First-principles data

With r2SCAN ΔSCF on r2SCAN+rVV10 geometries, we obtain for a surface O atom (bonded to H and Si, and to Hf of the adsorbate; donating an H bond to O; 0.1 Å above the adsorbate-free surface's top heavy atom) beside the adsorbed product of the step O-Hf(NEtMe)3* + glycol → O-Hf(NEtMe)2(OCH2CH2OH)* + HNEtMe (earlier: Hf(NEtMe)4 binds at O-H and loses NEtMe as HNEtMe) on α-cristobalite SiO2(101) with 4.9 Q³ silanols/nm² (coverage 0.61 per nm²) (remark: its lab check passed, but had no case like this; the product may have lower forms) a core-level O 1s binding energy (from the vacuum level of the adsorbate-free surface, calibrated to one measured line) of 538.67 eV, a core-level O 1s binding-energy shift (relative to the substrate's own line) of 0.70 eV, an initial-state part of the O 1s shift (relative to the substrate's own line) of 0.67 eV and a final-state (screening) part of the O 1s shift (relative to the substrate's own line) of 0.03 eV.